formula; symmetry; functional; remark; ΔH_mix relative to CdZnO2 (Cm) and CdMgO2 (Cm) [meV/atom]
triclinic Cd4Mg3ZnO8; P1; HSEsol; doubtful: it includes the strain energy of another functional's geometry; -1.261
triclinic Cd4MgZn3O8; P1; DFT-PBEsol; -; -0.794